Calculated properties

Crystal & Symmetry & Functional & Result \\
\hline
NaLi3TiS4 & P-43m, No. 215 & LDA & hole mass (harmonic mean over directions) 1.727 m_e \\
Al2B4N5As & R3, No. 146 & r²SCAN & volume 9.1 Å³ per atom \\